DFT results

* Cl substituted at Sc sites of the Al3Sc(111)/wurtzite AlN(000-1) coincidence interface, N-terminated on the AlN side, lowest-energy site, one solute atom per 1.16 nm², 4:13 surface unit cell match, twist angle 13.9°, AlN strain 3.2% and 3.2%: DFT (r2SCAN) (remark: an idealized interface, with no sites tried inside the AlN) d_min(Cl-Al) at the Cl solute 2.31 angstrom, d_min(Cl-Sc) at the Cl solute 2.56 angstrom, d_min(Cl-N) at the Cl solute 2.89 angstrom, Q_Bader(Cl solute) -0.97 e, Voronoi volume of the Cl solute 21.1 Å^3